According to HSE06+D3(BJ), the sulfur vacancy with added NH near the interface of amorphous HfO2 on monolayer MoS2 (1.5 Å into the monolayer MoS2 from interface 1) (remark: one site in one model; shallow levels aren't counted; the passivant doesn't stay bonded at the defect; includes a wider rearrangement of the stack) has a lowest-energy charge state when the Fermi level lies at the monolayer MoS2 valence-band edge of 2 e and a ground-state defect charge q with εF at the monolayer MoS2 conduction-band minimum of 0.00 e.
At the r2SCAN+rVV10 level, the H interstitial near the amorphous Al2O3/monolayer MoS2 interface (0.4 Å into the monolayer MoS2 from interface 2, bonded to 1 O at charge +1, bonded to 1 Al at charge -1) (remark: one site in one model; shallow levels aren't counted; its depth differs with its charge) shows a lowest-energy charge state when the Fermi level lies at the monolayer MoS2 valence-band edge of 1 e and a ground-state defect charge q with εF at the monolayer MoS2 conduction-band minimum of -1 e.
At the HISS level, a vacancy on a Mo site near the interface of amorphous SiO2 on monolayer MoS2 (3.1 Å into the monolayer MoS2 from interface 1, at a site bonded to 6 S) (remark: one site in one model; shallow levels aren't counted; includes a wider rearrangement of the stack; the carrier is trapped on other atoms nearby; a broken-symmetry spin state) shows a lowest-energy charge state when the Fermi level lies at the monolayer MoS2 valence-band edge of 1 e and a ground-state defect charge q with εF at the monolayer MoS2 conduction-band minimum of -2 e.